YAlC [Cmcm]; anisotropic Eliashberg theory in r²SCAN; anisotropic Eliashberg Tc (r2SCAN, with any spin-orbit correction) 0.0 K
SrPd [Pm-3m], spin-orbit: if heavy; anisotropic Eliashberg theory in r²SCAN; anisotropic Eliashberg Tc (r2SCAN, with any spin-orbit correction) 0.0 K
Sc8C2N3 [C2/m]; anisotropic Eliashberg theory in r²SCAN; anisotropic Eliashberg Tc (r2SCAN, with any spin-orbit correction) 0.0 K
Zr4NiP [P4/mcc]; anisotropic Eliashberg theory in r²SCAN; anisotropic Eliashberg Tc (r2SCAN, with any spin-orbit correction) 2.4 K